Within DD-r2SCANH, spinel CdIn2O4 (Fd-3m) (at 12 GPa) is found to have a computed band gap of 3.58 eV.
RhIrMoW (Pmmm) was studied in PET-OMat-S (machine-learned potential), where its bulk modulus equals 298 GPa.
Within DFT (r2SCAN), BaCoGa6 (P4/mmm) (at 10 GPa) is found to have a density of states within about 0.2 eV of the Fermi level of 0.414 states/eV per atom.
NbTaN2 (Pm) (Pm order with 33% unlike pairs) was studied in DFT (PBEsol), where its volume equals 11.2 Å³ per atom.
Within r2SCAN+D3(BJ), SiI3At (Pmn21) is found to have an energy of formation of -0.64 eV per atom.
Within optPBE-vdW, Co2Ta (Fd-3m) is found to have a net moment of 0.18 μB per atom.
Sr3Pb3N2Bi2 (P-3m1) (at 2 GPa) was studied in DFT (r2SCAN), where its lattice constant a equals 7.049 Å, its lattice constant c equals 12.48 Å, its density equals 8.228 g/cm³, its mean distance to the nearest neighbour equals 2.667 Å, its shortest distance from Sr to its first shell of neighbours equals 2.501 Å and its longest distance from Sr to its first shell of neighbours equals 2.558 Å.
Within HSE03, Mo2V5 (I4/mmm) is found to have a computed band gap of 0.00 eV.
MoV2O8 (Cmm2) was studied in WC, where its hole mass (harmonic mean over directions) equals 1.973 m_e.
ZrCuN2 (P3m1) was studied in PET-MAD-S 1.6 (machine-learned potential), where its elastic constant C44 equals 36.68 GPa, its Poisson's ratio (Hill average) equals 0.346, its longitudinal speed of sound in a polycrystal equals 6.803 km/s, its transverse speed of sound in a polycrystal equals 3.302 km/s and its elastic Debye temperature equals 485.3 K.
Sn2CuMg (Cmcm) was studied in PET-OMat-S (machine-learned potential), where its shear modulus (Hill average) equals 7.91 GPa, its Young's modulus (Hill average) equals 22.61 GPa, its Poisson's ratio (Hill average) equals 0.428, its longitudinal speed of sound in a polycrystal equals 3.198 km/s, its transverse speed of sound in a polycrystal equals 1.131 km/s and its elastic Debye temperature equals 136.9 K.
Ni2GdP2 (I4/mmm) (+1.6% uniaxial strain along [100]) was studied in DFT (PBEsol), where its lattice constant c equals 9.265 Å, its density equals 8.029 g/cm³, its mean distance to the nearest neighbour equals 2.393 Å, its shortest distance from Ni to its first shell of neighbours equals 2.248 Å, its longest distance from Ni to its first shell of neighbours equals 2.271 Å and its mean transverse strain equals -0.380 %.
Within WC, lanthanum yttrium oxide (Imma) is found to have a computed smallest direct gap of 3.690 eV.
Within HSEsol, TaTi2S2Se4 (Cm) (-1% biaxial strain in the (001) plane) is found to have a density of states within about 0.2 eV of the Fermi level of 0.324 states/eV per atom.
ZnAuAs (P63mc) was studied in DFT (r2SCAN), where its volume equals 20.5 Å³ per atom.
MgCdSn2O4 (Pmm2) was studied in r2SCAN+D3(BJ) (remark: doubtful), where its mean electron mass equals 0.41 electron masses.